{"compound": "β-(Al₀.₁₂₅Ga₀.₈₇₅)₂O₃/β-(Al₀.₃₇₅Ga₀.₆₂₅)₂O₃ interface, coherently strained to (001)-oriented β-Al₀.₅In₀.₂₅Ga₁.₂₅O₃", "method": "a dielectric-dependent hybrid with spin–orbit coupling", "remark": "this method failed a lab check: barrier for holes", "VBO (β-(Al0.125Ga0.875)2O3 − β-(Al0.375Ga0.625)2O3) [eV]": 0.0387}
{"compound": "β-(Al₀.₆₂₅Ga₀.₃₇₅)₂O₃/β-(Al₀.₇₅Ga₀.₂₅)₂O₃ interface, coherently strained to (001)-oriented β-Al₀.₅Ga₁.₅O₃", "method": "a dielectric-dependent hybrid with spin–orbit coupling", "remark": "this method failed a lab check: barrier for holes", "VBO (β-(Al0.625Ga0.375)2O3 − β-(Al0.75Ga0.25)2O3) [eV]": 0.0996}
{"compound": "CdZnO (Cd fraction 0.25)/Mg₀.₃₁₂₅Cd₀.₂₅Zn₀.₄₃₇₅O interface, coherently strained to (0001)-oriented Cd₀.₂₅Zn₀.₇₅O", "method": "HSE06 with spin–orbit coupling", "remark": "this method failed a lab check: barrier for holes", "VBO (Cd₀.₂₅Zn₀.₇₅O − Mg₀.₃₁₂₅Cd₀.₂₅Zn₀.₄₃₇₅O) [eV]": 0.222}
{"compound": "Ba₀.₅Sr₀.₅Sn₀.₂₅Ti₀.₇₅O₃/KNbO₃ interface, coherently strained to (001)-oriented Ba₀.₅Sr₀.₅Sn₀.₂₅Ge₀.₇₅O₃", "method": "a dielectric-dependent hybrid with spin–orbit coupling", "VBO (Ba₀.₅Sr₀.₅Sn₀.₂₅Ti₀.₇₅O₃ − KNbO₃) [eV]": 0.0544, "computed energy gap of Ba₀.₅Sr₀.₅Sn₀.₂₅Ti₀.₇₅O₃ [eV]": 3.65, "computed energy gap of KNbO₃ [eV]": 2.97}
{"compound": "GaAsSb (Sb fraction 0.6875)/In₀.₁₂₅Al₀.₈₇₅As₀.₄₃₇₅Sb₀.₅₆₂₅ interface, coherently strained to (001)-oriented GaSb", "method": "HSE06 with spin–orbit coupling", "VBO (GaAs₀.₃₁₂₅Sb₀.₆₈₇₅ − In₀.₁₂₅Al₀.₈₇₅As₀.₄₃₇₅Sb₀.₅₆₂₅) [eV]": 0.473, "computed energy gap of GaAs₀.₃₁₂₅Sb₀.₆₈₇₅ [eV]": 0.300}
{"compound": "ZnCdSe (Zn fraction 0.5625)/InP interface, coherently strained to (110)-oriented InP", "method": "HSE06 with spin–orbit coupling", "VBO (Zn₀.₅₆₂₅Cd₀.₄₃₇₅Se − InP) [eV]": -0.409, "computed energy gap of Zn₀.₅₆₂₅Cd₀.₄₃₇₅Se [eV]": 1.76, "computed energy gap of InP [eV]": 1.38}
{"compound": "GaAsSb (Sb fraction 0.875)/Al₀.₂₅Ga₀.₇₅As₀.₃₁₂₅Sb₀.₆₈₇₅ interface, coherently strained to (001)-oriented InAs₀.₁₈₇₅P₀.₈₁₂₅", "method": "HSE06 with spin–orbit coupling", "VBO (GaAs₀.₁₂₅Sb₀.₈₇₅ − Al₀.₂₅Ga₀.₇₅As₀.₃₁₂₅Sb₀.₆₈₇₅) [eV]": 0.278, "computed energy gap of GaAs₀.₁₂₅Sb₀.₈₇₅ [eV]": 0.632}
{"compound": "Hg₀.₂₅Mg₀.₇₅S₀.₃₇₅Se₀.₃₁₂₅Te₀.₃₁₂₅/In₀.₁₈₇₅Al₀.₈₁₂₅As₀.₃₇₅Sb₀.₆₂₅ interface, coherently strained to (110)-oriented GaSb", "method": "HSE06 with spin–orbit coupling", "VBO (Hg₀.₂₅Mg₀.₇₅S₀.₃₇₅Se₀.₃₁₂₅Te₀.₃₁₂₅ − In₀.₁₈₇₅Al₀.₈₁₂₅As₀.₃₇₅Sb₀.₆₂₅) [eV]": -1.23, "computed energy gap of Hg₀.₂₅Mg₀.₇₅S₀.₃₇₅Se₀.₃₁₂₅Te₀.₃₁₂₅ [eV]": 1.86, "computed energy gap of In₀.₁₈₇₅Al₀.₈₁₂₅As₀.₃₇₅Sb₀.₆₂₅ [eV]": 1.45}
{"compound": "SrZrO₃/K₀.₅Na₀.₅Ta₀.₅Nb₀.₅O₃ interface, coherently strained to (001)-oriented KNbO₃", "method": "a dielectric-dependent hybrid with spin–orbit coupling", "VBO (SrZrO₃ − K₀.₅Na₀.₅Ta₀.₅Nb₀.₅O₃) [eV]": -0.421, "computed energy gap of SrZrO₃ [eV]": 5.90, "computed energy gap of K₀.₅Na₀.₅Ta₀.₅Nb₀.₅O₃ [eV]": 3.35}
{"compound": "BaZrO₃/SrZrO₃ interface, coherently strained to (001)-oriented LaInO₃", "method": "a dielectric-dependent hybrid with spin–orbit coupling", "VBO (BaZrO₃ − SrZrO₃) [eV]": 0.137, "computed energy gap of BaZrO₃ [eV]": 5.27, "computed energy gap of SrZrO₃ [eV]": 5.92}
{"compound": "β-(Al0.375Ga0.625)2O3/β-AlGaO3 interface, coherently strained to (010)-oriented β-(Al0.375Ga0.625)2O3", "method": "a dielectric-dependent hybrid with spin–orbit coupling", "remark": "this method failed a lab check: barrier for holes", "VBO (β-(Al0.375Ga0.625)2O3 − β-AlGaO3) [eV]": 0.0294}
{"compound": "CdSTe (Te fraction 0.25)/In₀.₅Al₀.₁₈₇₅Ga₀.₃₁₂₅As₀.₅₆₂₅P₀.₄₃₇₅ interface, coherently strained to (110)-oriented InP", "method": "HSE06 with spin–orbit coupling", "VBO (CdS₀.₇₅Te₀.₂₅ − In₀.₅Al₀.₁₈₇₅Ga₀.₃₁₂₅As₀.₅₆₂₅P₀.₄₃₇₅) [eV]": -0.450, "computed energy gap of CdS₀.₇₅Te₀.₂₅ [eV]": 1.38, "computed energy gap of In₀.₅Al₀.₁₈₇₅Ga₀.₃₁₂₅As₀.₅₆₂₅P₀.₄₃₇₅ [eV]": 1.15}
{"compound": "In₀.₁₂₅Al₀.₄₃₇₅Ga₀.₄₃₇₅As₀.₈₁₂₅P₀.₁₈₇₅/Ge interface, coherently strained to (110)-oriented MgS₀.₅₆₂₅Se₀.₄₃₇₅", "method": "HSE06 with spin–orbit coupling", "VBO (In₀.₁₂₅Al₀.₄₃₇₅Ga₀.₄₃₇₅As₀.₈₁₂₅P₀.₁₈₇₅ − Ge) [eV]": -0.912, "computed energy gap of In₀.₁₂₅Al₀.₄₃₇₅Ga₀.₄₃₇₅As₀.₈₁₂₅P₀.₁₈₇₅ [eV]": 1.62, "computed energy gap of Ge [eV]": 0.281}
{"compound": "AlGaN (Al fraction 0.75)/InAlN (In fraction 0.125) interface, coherently strained to (101̄0)-oriented Al₀.₈₇₅Ga₀.₁₂₅N", "method": "HSE06 with spin–orbit coupling", "remark": "this method failed a lab check: barrier for holes", "VBO (Al₀.₇₅Ga₀.₂₅N − In₀.₁₂₅Al₀.₈₇₅N) [eV]": -0.0159}
{"compound": "β-(Al0.625Ga0.375)2O3/β-(Al0.75Ga0.25)2O3 interface, coherently strained to (001)-oriented β-(Al0.75Ga0.25)2O3", "method": "a dielectric-dependent hybrid with spin–orbit coupling", "remark": "this method failed a lab check: barrier for holes", "VBO (β-(Al0.625Ga0.375)2O3 − β-(Al0.75Ga0.25)2O3) [eV]": 0.0916}
{"compound": "Ba0.5Sr0.5TiO3/Ba0.5Ca0.5TiO3 on Ba0.5Ca0.5TiO3(001)", "method": "a dielectric-dependent hybrid with spin–orbit coupling", "VBO (Ba₀.₅Sr₀.₅TiO₃ − Ba₀.₅Ca₀.₅TiO₃) [eV]": 0.0697, "computed energy gap of Ba₀.₅Sr₀.₅TiO₃ [eV]": 3.30, "computed energy gap of Ba₀.₅Ca₀.₅TiO₃ [eV]": 3.39}
{"compound": "GaSb/In₀.₀₆₂₅Al₀.₄₃₇₅Ga₀.₅As₀.₅Sb₀.₅ interface, coherently strained to (001)-oriented In₀.₀₆₂₅Al₀.₄₃₇₅Ga₀.₅As₀.₅Sb₀.₅", "method": "HSE06 with spin–orbit coupling", "VBO (GaSb − In₀.₀₆₂₅Al₀.₄₃₇₅Ga₀.₅As₀.₅Sb₀.₅) [eV]": 0.649, "computed energy gap of GaSb [eV]": 0.682}
{"compound": "InGaSb (In fraction 0.5)/InAsSb (Sb fraction 0.5) interface, coherently strained to (001)-oriented InAs₀.₅Sb₀.₅", "method": "HSE06 with spin–orbit coupling", "VBO (In₀.₅Ga₀.₅Sb − InAs₀.₅Sb₀.₅) [eV]": 0.221, "computed energy gap of In₀.₅Ga₀.₅Sb [eV]": 0.246}
{"compound": "β-(Al₀.₃₇₅Ga₀.₆₂₅)₂O₃/β-AlGaO₃ interface, coherently strained to (001)-oriented β-Ga₂O₃", "method": "a dielectric-dependent hybrid with spin–orbit coupling", "remark": "this method failed a lab check: barrier for holes", "VBO (β-(Al0.375Ga0.625)2O3 − β-AlGaO3) [eV]": 0.0694}
{"compound": "Al₀.₂₅Ga₀.₇₅As₀.₃₇₅Sb₀.₆₂₅/In₀.₅Al₀.₃₇₅Ga₀.₁₂₅As interface, coherently strained to (001)-oriented InP", "method": "HSE06 with spin–orbit coupling", "VBO (Al₀.₂₅Ga₀.₇₅As₀.₃₇₅Sb₀.₆₂₅ − In₀.₅Al₀.₃₇₅Ga₀.₁₂₅As) [eV]": 0.608, "computed energy gap of In₀.₅Al₀.₃₇₅Ga₀.₁₂₅As [eV]": 1.19}
{"compound": "SrZr₀.₂₅Hf₀.₇₅O₃/KNbO₃ interface, coherently strained to (001)-oriented KNbO₃", "method": "a dielectric-dependent hybrid with spin–orbit coupling", "VBO (SrZr₀.₂₅Hf₀.₇₅O₃ − KNbO₃) [eV]": -0.407, "computed energy gap of SrZr₀.₂₅Hf₀.₇₅O₃ [eV]": 6.18, "computed energy gap of KNbO₃ [eV]": 2.89}
{"compound": "ZnO/MgZnO (Mg fraction 0.25) interface, coherently strained to (101̄0)-oriented GaN", "method": "HSE06 with spin–orbit coupling", "remark": "this method failed a lab check: barrier for holes", "VBO (ZnO − Mg₀.₂₅Zn₀.₇₅O) [eV]": 0.234}
{"compound": "In₀.₀₆₂₅Al₀.₃₁₂₅Ga₀.₆₂₅N/GaN interface, coherently strained to (0001)-oriented GaN", "method": "HSE06 with spin–orbit coupling", "remark": "this method failed a lab check: barrier for holes", "VBO (In₀.₀₆₂₅Al₀.₃₁₂₅Ga₀.₆₂₅N − GaN) [eV]": -0.0837}
{"compound": "β-Ga₂O₃/β-(In₀.₁₂₅Ga₀.₈₇₅)₂O₃ interface, coherently strained to (010)-oriented β-Al₀.₅In₀.₅GaO₃", "method": "a dielectric-dependent hybrid with spin–orbit coupling", "remark": "this method failed a lab check: barrier for holes", "VBO (β-Ga2O3 − β-(In0.125Ga0.875)2O3) [eV]": 0.0805}